DFT results

the reaction N2O* → NO* + N* on Ru(0001) precovered with 1.3 PhEt per nm², 1.59 nm² cell, PhEt: ethylbenzene
functional: rev-vdW-DF2
remark: not checked against measurements
surface reaction energy ΔE, each adsorbate in its own cell: -2.06 eV